Simulation summary

Crystal	Space group	Case	Method	Remark	E_surf [J m⁻²]
Mg₂ZnSe₂S(110) surface	Cmc2₁	-	DFT (r2SCAN)	-	0.5
ZnBeSi2N4	Pc	(210) surface	DFT (r2SCAN)	-	2.3
YSe₅(041) surface	Cmcm	-	r²SCAN+D4	-	0.2
Sb(N₃)Cl₄(110) surface	P2₁/c	-	r²SCAN+rVV10	-	0.1
LuZrGe4	Amm2	(100) surface	DFT (r2SCAN)	-	1.2
Cu₃GaTe₄(103) surface	I4̄2m	-	r²SCAN+rVV10	-	0.6
Cd₃SiO₅(101) surface	P4/nmm	-	DFT (r2SCAN)	may be polar	1.5
Bi2CuO4	P4/ncc	(102) surface	DFT (r2SCAN)	-	0.6
TaNi5Cu2	I4/mmm	(116) surface, no spin	DFT (r2SCAN)	-	2.3
Fe4CoAl5	P4/mmm	(110) surface	DFT (r2SCAN)	-	1.9
Ni₄SnGe₃(001) surface	Imm2	without spin polarization	DFT (r2SCAN)	-	1.3
CaCo2P2	I4/mmm	(103) surface	DFT (r2SCAN)	-	1.1
BaHfS3	Pnma	(121) surface	r²SCAN+rVV10	-	0.8
Ti₃Al₂(103) surface	I4/mmm	-	DFT (r2SCAN)	-	1.9
AlICl2	C2/m	(22-1) surface	r²SCAN+rVV10	-	0.1
CaLaMgTaO6	Pc	(101) surface	DFT (r2SCAN)	-	1.5
TlBa₂NbO₆(100) surface	C2/m	-	DFT (r2SCAN)	-	1.0
Ca₄SmO(BO₃)₃(130) surface	Cm	-	DFT (r2SCAN)	-	1.1
SrYCuS₃(001) surface	Pnma	-	r²SCAN+rVV10	-	0.9
NbIBr2Cl	Immm	(110) surface	r²SCAN+rVV10	-	0.2
HfSnO₄(010) surface	Cmmm	-	DFT (r2SCAN)	-	1.4
Hf₆Os₇Al₁₆(311) surface	Fm3̄m	-	DFT (r2SCAN)	-	2.1
NaBa₂O(011) surface	Cmme	-	r²SCAN+rVV10	perhaps lowered by a distortion	0.3
GeSiTe₃(101̄2) surface	P3̄1m	-	DFT (r2SCAN)	-	0.1
MgIn₂O₄(001) surface	Imma	-	r²SCAN+rVV10	may be polar	1.7
CuPdSbS3	P212121	(001) surface	DFT (r2SCAN)	-	0.3
SnSe₂(103) surface	I4̄2d	-	r²SCAN+rVV10	-	0.5
Ca₂AsI(101̄4) surface	R3̄m	-	r²SCAN+rVV10	-	0.5
TaRu2	I4/mmm	(105) surface	r²SCAN+rVV10	-	3.2
TaVC(011̄3) surface	P3m1	-	DFT (r2SCAN)	-	3.0
AgZnGaS₃(100) surface	P2₁	-	r²SCAN+rVV10	-	0.5
Ag₂HgGeTeS₃(111) surface	Cm	-	r²SCAN+rVV10	-	0.4